crystal & space group & functional & result \\
\hline
calcium indium aluminum telluride (CaInAlTe$_{4}$) & P4/nbm & DFT (PBEsol) & elastic modulus C$_{13}$ 14.03 GPa; elastic modulus C$_{33}$ 71.01 GPa; elastic modulus C$_{44}$ 15.02 GPa; Poisson's ratio (Hill) 0.266; polycrystalline longitudinal elastic wave velocity v$_{l}$ 3.074 km s⁻¹; S-wave velocity of the polycrystalline material 1.735 km s⁻¹ \\
intermetallic HfMnAu$_{4}$ & P4/mmm & HSE12s & elastic modulus C$_{13}$ 101.5 GPa; elastic modulus C$_{33}$ 234.4 GPa; elastic modulus C$_{44}$ 61.55 GPa; largest local magnetic moment (spin contribution) 4.623 μ_B; Poisson's ratio (Hill) 0.358 \\